Crystal & Symmetry & System & Method & Remark & Isotropic ⁴⁵Sc hyperfine coupling a [MHz] & Axial ⁴⁵Sc hyperfine coupling b (A∥ = a + 2b) [MHz] \\
\hline
wurtzite AlN & No. 186 & scandium–nitrogen complex (Sc$_{\mathrm{Al}}$–N$_{\mathrm{i}}$), charge +2, spin 1/2, about Cs symmetry, nucleus: Sc with 6 N at 2.00 to 2.34 Å, part of the defect, 2.33 Å from the atom with the most spin & DD-PBE0 on HSE06 geometries & transition-metal guests' couplings missed their lab check & -14.3 & 1.25 \\
ordered Hf$_{0.5}$Zr$_{0.5}$O$_{2}$ & No. 7 & scandium–tantalum complex (Sc$_{\mathrm{Hf}}$–Ta$_{\mathrm{Hf}}$), polar orthorhombic phase, Hf and Zr in alternate (001) planes, charge +1, spin 1/2, about C1 symmetry, nucleus: Sc with 7 O at 2.11 to 2.42 Å, part of the defect, 2.16 Å from the atom with the most spin & HSE06 & transition-metal guests' couplings missed their lab check & -14.9 & -0.33 \\
cubic MgO & No. 225 & scandium–vacancy complex (Sc$_{\mathrm{Mg}}$–V$_{\mathrm{Mg}}$), charge 0, spin 1/2, about Cs symmetry, nucleus: Sc with 6 O at 2.03 to 2.18 Å, part of the defect, 4.59 Å from the atom with the most spin & DD-PBE0 on HSE06 geometries & transition-metal guests' couplings missed their lab check; HSE06, which gave the structure, may spread the hole too far & -0.14 & 0.18 \\